An In atom (bonded to 6 O; 3.87 Å from the defect) (the lower in coupling of 2 such) at an O vacancy with one H 5.5 Å away (charge +1; as H on metal; the missing O was bonded to 1 In and 2 Ga; the metals nearest to the vacant site are Ga at 1.8 Å, Ga at 2.1 Å, In at 2.3 Å, Ga at 2.8 Å and Ga at 3.3 Å) in amorphous indium gallium zinc oxide with an atomic ratio of In:Ga:Zn = 2:3:1 was studied in LAK on r2SCAN geometries (remark: such values missed their lab check, which had only other elements; a learned potential made the glass), where its quadrupole coupling C_Q of ¹¹⁵In equals -378 MHz.
An In atom (bonded to 6 O; 3.48 Å from the defect) at interstitial H (charge -1; as a hydroxyl; nearest metals Ga at 2.6 Å, Ga at 2.6 Å, In at 2.6 Å, Ga at 2.6 Å and In at 2.7 Å) in amorphous indium gallium zinc oxide with an atomic ratio of In:Ga:Zn = 3:2:1 was studied in DFT (r2SCAN) (remark: such values missed their lab check, which had only other elements; a learned potential made the glass; it may ionize in a larger cell; metals trap two of the electrons, and in HSE06 such forms are almost never as stable as charge +1), where its quadrupole coupling C_Q of ¹¹⁵In equals 152 MHz and its field-gradient asymmetry η equals 0.10.
Within LAK on r2SCAN geometries, an In atom (bonded to 5 O and 1 H; to 5 O without the defect; 2.08 Å from the defect) at interstitial H (charge -1; as H on metal; nearest metals Ga at 1.6 Å, In at 2.1 Å, Zn at 2.9 Å, Zn at 3.4 Å and Zn at 3.4 Å) in amorphous In-Ga-Zn oxide (In:Ga:Zn = 1:2:1) (remark: such values missed their lab check, which had only other elements; a learned potential made the glass; usually not the lowest form at this charge; includes a lasting rearrangement of the glass) is found to have a quadrupole coupling C_Q of ¹¹⁵In of -312 MHz.
Within DFT (r2SCAN), an In atom (bonded to 6 O at 2.07 to 2.42 Å) in amorphous indium gallium zinc oxide with an atomic ratio of In:Ga:Zn = 2:1:3 (sample 7, generated by quenching, no defect introduced) (remark: such values missed their lab check, which had only other elements; a learned potential made the glass; the sign means little, as η is near 1) is found to have a quadrupole coupling C_Q of ¹¹⁵In of 213 MHz and a field-gradient asymmetry η of 0.92.
An In atom (bonded to 5 O; 2.74 Å from the defect) at interstitial H (charge -1; as a hydroxyl; nearest metals Zn at 2.1 Å, Zn at 2.4 Å, In at 2.7 Å, In at 2.8 Å and In at 2.9 Å) in amorphous In-Zn oxide (In:Zn = 2:1) was studied in HSE06 on r2SCAN geometries (remark: such values missed their lab check, which had only other elements; a learned potential made the glass; it may ionize in a larger cell; metals trap two of the electrons, and in HSE06 such forms are almost never as stable as charge +1), where its quadrupole coupling C_Q of ¹¹⁵In equals -257 MHz.
An In atom (bonded to 5 O; 3.34 Å from the defect) at an O vacancy holding two H (charge 0; as two H on metals; the missing O was bonded to 2 In and 1 Ga; nearest metals Ga at 1.7 Å, In at 2.2 Å, In at 2.2 Å, In at 3.6 Å and Ga at 3.7 Å) in In-Ga-O in the amorphous phase (In:Ga at. ratio 1:1) was studied in LAK on r2SCAN geometries (remark: such values missed their lab check, which had only other elements; a learned potential made the glass), where its quadrupole coupling C_Q of ¹¹⁵In equals 154 MHz.
Within DFT (r2SCAN), an In atom (bonded to 5 O at 2.11 to 2.38 Å) in amorphous In-Ga oxide (In:Ga = 3:1) (defect-free, quenched sample 7) (remark: such values missed their lab check, which had only other elements; a learned potential made the glass; the sign means little, as η is near 1) is found to have a quadrupole coupling C_Q of ¹¹⁵In of 160 MHz and a field-gradient asymmetry η of 0.94.
Within DFT (r2SCAN), an In atom (bonded to 6 O; 2.88 Å from the defect) at interstitial H (charge +1; as a hydroxyl; nearest metals Ga at 2.4 Å, Zn at 2.5 Å, Ga at 2.7 Å, Zn at 2.8 Å and In at 2.9 Å) in amorphous indium gallium zinc oxide with an atomic ratio of In:Ga:Zn = 1:1:2 (remark: such values missed their lab check, which had only other elements; a learned potential made the glass; the sign means little, as η is near 1) is found to have a quadrupole coupling C_Q of ¹¹⁵In of -216 MHz and a field-gradient asymmetry η of 0.97.
Within DFT (r2SCAN), an In atom (bonded to 6 O at 2.16 to 2.39 Å) in amorphous In-Ga oxide (In:Ga = 2:1) (defect-free, quenched sample 8) (remark: such values missed their lab check, which had only other elements; a learned potential made the glass) is found to have a quadrupole coupling C_Q of ¹¹⁵In of 187 MHz and a field-gradient asymmetry η of 0.13.
Within HSE06 on r2SCAN geometries, an In atom (bonded to 6 O; 3.67 Å from the defect) (the higher in coupling of 2 such) at an O vacancy with one H 2.7 Å away (charge -1; as H on metal; the missing O was bonded to 2 In and 1 Ga; the metals nearest to the vacant site are In at 1.5 Å, Ga at 1.7 Å, In at 2.9 Å, Zn at 3.2 Å and In at 3.3 Å) in amorphous In-Ga-Zn oxide (In:Ga:Zn = 3:1:1) (remark: such values missed their lab check, which had only other elements; a learned potential made the glass; metals trap two of the electrons, and in HSE06 such forms are almost never as stable as charge +1; includes a lasting rearrangement of the glass) is found to have a quadrupole coupling C_Q of ¹¹⁵In of 254 MHz.
An In atom (bonded to 6 O at 2.09 to 2.44 Å) in In-Zn-O in the amorphous phase (In:Zn at. ratio 1:5) (sample 6, generated by quenching, no defect introduced) was studied in HSE06 on r2SCAN geometries (remark: such values missed their lab check, which had only other elements; a learned potential made the glass), where its quadrupole coupling C_Q of ¹¹⁵In equals 163 MHz.
Within HSE06 on r2SCAN geometries, an In atom (bonded to 5 O at 2.05 to 2.32 Å) in In2O3 in the amorphous state (sample 6, generated by quenching, no defect introduced) (remark: such values missed their lab check, which had only other elements; a learned potential made the glass) is found to have a quadrupole coupling C_Q of ¹¹⁵In of -201 MHz.
Within HSE06 on r2SCAN geometries, an In atom (bonded to 6 O at 2.08 to 2.45 Å) in In-Ga-O in the amorphous phase (In:Ga at. ratio 1:2) (sample 5, generated by quenching, no defect introduced) (remark: such values missed their lab check, which had only other elements; a learned potential made the glass) is found to have a quadrupole coupling C_Q of ¹¹⁵In of -276 MHz.
Within HSE06 on r2SCAN geometries, an In atom (bonded to 5 O; 3.31 Å from the defect) at an O vacancy with one H 2.5 Å away (charge -1; as H on metal; the missing O was bonded to 1 In and 2 Zn; the metals nearest to the vacant site are Zn at 1.2 Å, In at 1.9 Å, Zn at 2.8 Å, Ga at 3.1 Å and Ga at 3.4 Å) in low-density amorphous InGaZnO4 (5.24 g/cm³) (remark: such values missed their lab check, which had only other elements; a learned potential made the glass; metals trap two of the electrons, and in HSE06 such forms are almost never as stable as charge +1) is found to have a quadrupole coupling C_Q of ¹¹⁵In of 44 MHz.
Within DFT (r2SCAN), an In atom (bonded to 5 O at 2.06 to 2.23 Å) in amorphous In-Ga-Zn oxide (In:Ga:Zn = 1:3:6) (defect-free, quenched sample 5) (remark: such values missed their lab check, which had only other elements; a learned potential made the glass) is found to have a quadrupole coupling C_Q of ¹¹⁵In of -150 MHz and a field-gradient asymmetry η of 0.83.
An In atom (bonded to 6 O; to 5 O without the defect; 2.89 Å from the defect) at interstitial H (charge +1; as a hydroxyl; nearest metals In at 2.6 Å, In at 2.7 Å, In at 2.7 Å, In at 2.8 Å and In at 2.9 Å) in In-Zn-O in the amorphous phase (In:Zn at. ratio 1:1) was studied in DFT (r2SCAN) (remark: such values missed their lab check, which had only other elements; a learned potential made the glass; the sign means little, as η is near 1), where its quadrupole coupling C_Q of ¹¹⁵In equals -172 MHz and its field-gradient asymmetry η equals 0.94.
An In atom (bonded to 6 O; 2.51 Å from the defect) at interstitial H (charge -1; as H on metal; nearest metals In at 1.8 Å, In at 2.3 Å, In at 2.5 Å, In at 3.1 Å and In at 3.1 Å) in In-Zn-O in the amorphous phase (In:Zn at. ratio 5:1) was studied in DFT (r2SCAN) (remark: such values missed their lab check, which had only other elements; a learned potential made the glass; usually not the lowest form at this charge; includes a lasting rearrangement of the glass), where its quadrupole coupling C_Q of ¹¹⁵In equals 264 MHz and its field-gradient asymmetry η equals 0.67.
Within HSE06 on r2SCAN geometries, an In atom (neighbours O at 2.12, 2.14, 2.18, 2.19, 2.44 and 2.59 Å; nearest metal Zn at 3.31 Å; 2.68 Å from the defect) at interstitial H (charge +1; as a hydroxyl; nearest metals In at 2.6 Å, In at 2.6 Å, In at 2.7 Å, In at 2.7 Å and In at 2.8 Å) in amorphous indium gallium zinc oxide with an atomic ratio of In:Ga:Zn = 5:1:3 (remark: such values missed their lab check, which had only other elements; a learned potential made the glass) is found to have a quadrupole coupling C_Q of ¹¹⁵In of -199 MHz and a field-gradient asymmetry η of 0.42.
Within HSE06 on r2SCAN geometries, an In atom (with a share of the trapped electrons; neighbours O at 2.15, 2.18, 2.26, 2.28 and 2.41 Å; nearest metal In at 2.98 Å; 2.29 Å from the defect) at an O vacancy holding one H (charge -1; as H on metal; the missing O was bonded to 3 In and 1 Zn; nearest metals In at 1.8 Å, In at 2.2 Å, Zn at 2.2 Å, In at 2.3 Å and Zn at 3.7 Å) in amorphous indium gallium zinc oxide with an atomic ratio of In:Ga:Zn = 2:1:2 (remark: such values missed their lab check, which had only other elements; a learned potential made the glass; it may ionize in a larger cell; metals trap two of the electrons, and in HSE06 such forms are almost never as stable as charge +1) is found to have a quadrupole coupling C_Q of ¹¹⁵In of 203 MHz and a field-gradient asymmetry η of 0.26.
Within DFT (r2SCAN), an In atom (bonded to 5 O at 2.05 to 2.29 Å) in amorphous indium gallium zinc oxide with an atomic ratio of In:Ga:Zn = 5:1:6 (sample 6, generated by quenching, no defect introduced) (remark: such values missed their lab check, which had only other elements; a learned potential made the glass; the sign means little, as η is near 1) is found to have a quadrupole coupling C_Q of ¹¹⁵In of 277 MHz and a field-gradient asymmetry η of 0.97.
An In atom (bonded to 6 O; 2.95 Å from the defect) at an O vacancy holding one H (charge -1; as H on metal; the missing O was bonded to 4 In; nearest metals In at 1.6 Å, In at 2.0 Å, In at 2.3 Å, In at 2.7 Å and In at 3.8 Å) in amorphous indium gallium zinc oxide with an atomic ratio of In:Ga:Zn = 4:1:1 was studied in LAK on r2SCAN geometries (remark: such values missed their lab check, which had only other elements; a learned potential made the glass; it may ionize in a larger cell; metals trap two of the electrons, and in HSE06 such forms are almost never as stable as charge +1), where its quadrupole coupling C_Q of ¹¹⁵In equals -152 MHz.
An In atom (bonded to 5 O; 3.45 Å from the defect) at an O vacancy holding two H (charge 0; as two H on metals; the missing O was bonded to 3 In; nearest metals In at 1.9 Å, In at 2.1 Å, In at 2.3 Å, In at 3.1 Å and Ga at 3.4 Å) in amorphous indium gallium zinc oxide with an atomic ratio of In:Ga:Zn = 2:1:1 was studied in LAK on r2SCAN geometries (remark: such values missed their lab check, which had only other elements; a learned potential made the glass), where its quadrupole coupling C_Q of ¹¹⁵In equals -204 MHz.